With r2SCAN-D4//ωB97X-D3(BJ), we obtain for the gas-phase reaction Ru(EtCp)(dmpd) + C6H5OH → Ru(OC6H5)(dmpd) + EtCpH (second reactant: a molecular model of a phenolic hydroxyl; surface modeled: an oxidised carbon mask, or a resist; EtCpH: 1-ethylcyclopentadiene, dmpd: 2,4-dimethylpentadienyl) (remark: not checked against measurements; the saddle lies below the separated products) an enthalpy of activation at 298 K (singlet pathway, from separated reactants) of 118.2 kJ/mol.

Calculations on the aqueous conversion of [Sn(C2H4O2)(OH)(H2O)2]⁺ (distorted seesaw, singlet, ligand bound by 1 carboxyl O, protonated at carboxyl O) to [Sn(C2H3O2)(H2O)2]⁺ (pyramidal, with the ion at the apex, singlet, ligand bound by 2 carboxyl O) (balanced by liquid water; ligand, in any protonation state: acetate) with PBE0-D3(BJ)/SMD//B3LYP-D4 with no outer waters (remark: not checked against measurements) yield a standard Gibbs free energy change at 25 °C of -7.9 kJ/mol.

Calculations on the point defect Ni_i in cubic BAs with r2SCAN with HSE06 band edges (remark: a lower state may be missing; a further charge may be stable) yield a single stable charge state of the dopant of 0.00 e.

With r2SCAN meta-GGA, we obtain for an In atom (with a share of the trapped electrons; neighbours O at 2.14, 2.14, 2.31 and 2.58 Å; H at 2.31 Å; nearest metal Zn at 2.60 Å; 2.27 Å from the defect) at an O vacancy holding one H (charge -1; as H on metal; the missing O was bonded to 1 In and 2 Ga; nearest metals Ga at 1.6 Å, In at 2.3 Å, Ga at 2.6 Å, Zn at 3.5 Å and Ga at 3.5 Å) in a-InGaZnO4 at a low density of 5.53 g/cm³ (remark: a learned potential made the glass; metals trap two of the electrons, and in HSE06 such forms are almost never as stable as charge +1; includes a lasting rearrangement of the glass) a s-electron gain inside the atomic sphere vs. the same atom with no defect of 0.19.

Calculations on the gas-phase reaction AsH2(OtBu) → AsH + tBuOH with ωB97M(2)//PBE0-D3(BJ) (remark: not checked against measurements) yield a ΔrH(298 K) of 131.1 kJ/mol.

Calculations on the splitting of the Si–N linkage of Si(OSiH3)(NH2)2-NHSiH3 (a molecular model of silicon oxynitride) by a molecule of H3PO4 in aqueous media (with 3 extra explicit water molecules and 1 M etchant, via an associative route) with LC-ωPBE-D3(BJ)/SMD//B3LYP-D4 (remark: this method missed its lab check; probably overstates the barrier, as another protonated group would leave first; ωB97M-V's Si-N barriers are far below those from measured etch rates) yield a Gibbs energy of activation at 25 °C taken as the largest increase from the reactants or any preceding minimum of 39.7 kJ/mol and a log10 of the pseudo-first-order Eyring rate constant per bond in s⁻¹ at 25 °C and 1 mol/L etchant of 5.8.

Calculations on cyclo[CH(SiCl3)CHCHCHCH] on the Si termination of tetragonal MoSi2(112) with detailed balance with unit sticking on rev-vdW-DF2 (remark: this method missed its lab check on binding energies) yield a log₁₀ of the desorption rate coefficient in s⁻¹ at 200 °C of -0.5, a log₁₀ of the desorption rate coefficient in s⁻¹ at 300 °C of 2.9 and a log₁₀ of the desorption rate coefficient in s⁻¹ at 400 °C of 5.3.

With DD-r2SCAN, we obtain for the point defect Sn_Zr in monoclinic ZrO2 [P21/c] (lowest formation energy configuration for each q) (remark: not checked against measurements) a lowest principal elastic dipole moment at charge 0 (positive sign: defect expands the lattice) of -3.9 eV, a P2 (q = 0), elastic dipole tensor eigenvalue with P1 ≤ P2 ≤ P3 (positive for expansion) of -1.1 eV and a highest principal component of the elastic dipole tensor, P_max (charge state 0, positive for expansion of the host) of 1.8 eV.